Crystal & Symmetry & System & Theory & Remark & Result \\
\hline
NbPt3Ni8 & P3m1 & - & PBEsol & - & mean density of states in a window of roughly ±0.4 eV centred on EF 1.331 states/eV per atom; spin polarization ratio near the Fermi energy -28.37 %; highest spin moment of any atom 0.526 Bohr magnetons \\
β-Mn-type Al2Mo3C & - & - & AM05 & - & mean density of states in a window of roughly ±0.4 eV centred on EF 0.674 states/eV per atom \\
A15 niobium-germanium & Pm-3n, no. 223 & - & LDA & - & mean density of states in a window of roughly ±0.4 eV centred on EF 1.142 states/eV per atom \\
Ge10Si5C & P1, no. 1 & v_Si (q = 0) (site 3 of 5), supercell of 32 atoms & HSEsol & - & mean density of states in a window of roughly ±0.4 eV centred on EF 0.119 states/eV per atom \\
NpCuPO & P4/nmm & Y substituting for Np, 1 in 8 & LDA & - & mean density of states in a window of roughly ±0.4 eV centred on EF 1.171 states/eV per atom; spin polarization ratio near the Fermi energy 91.97 %; net μ_spin per cell 20.54 Bohr magnetons; highest spin moment of any atom 2.600 Bohr magnetons \\
Ru3Co3Ge2Si4 & Amm2 & neutral Co-on-Si antisite (next to 4 Co, 2 Ge, 4 Ru and 4 Si), 36-atom cell & PBEsol & - & mean density of states in a window of roughly ±0.4 eV centred on EF 0.579 states/eV per atom; spin polarization ratio near the Fermi energy 4.55 %; net μ_spin per cell 0.511 Bohr magnetons; highest spin moment of any atom 0.413 Bohr magnetons \\
In4Pt3 & R-3m, no. 166 & Pt_i (q = 0), supercell of 28 atoms & rVV10 & - & mean density of states in a window of roughly ±0.4 eV centred on EF 0.419 states/eV per atom \\
Ta2Nb4As3P3 & Imm2 & neutral Ta vacancy (next to 2 As and 4 P), 48-atom cell & LDA & - & mean density of states in a window of roughly ±0.4 eV centred on EF 0.411 states/eV per atom \\
TaW3SSe7 & Cm & neutral W vacancy (next to 2 S and 4 Se), 24-atom cell & optB88-vdW & doubtful: the average over energy may be far from the value at the Fermi level itself, and can even change the other way & mean density of states in a window of roughly ±0.4 eV centred on EF 0.432 states/eV per atom \\
MoNbN & P3m1, no. 156 & v_Nb (q = 0), supercell of 27 atoms & r²SCAN & - & mean density of states in a window of roughly ±0.4 eV centred on EF 0.474 states/eV per atom \\
Mn2Cu2Ca3As4 & P-3m1, no. 164 & v_Ca (q = 0) (12-fold site), supercell of 33 atoms & r²SCAN & - & mean density of states in a window of roughly ±0.4 eV centred on EF 0.186 states/eV per atom; net μ_spin per cell 0.000 Bohr magnetons; highest spin moment of any atom 4.130 Bohr magnetons \\
In5N2PAs2 & Cm, no. 8 & Sb_As, site fraction 1/6 & PBEsol & - & mean density of states in a window of roughly ±0.4 eV centred on EF 0.069 states/eV per atom \\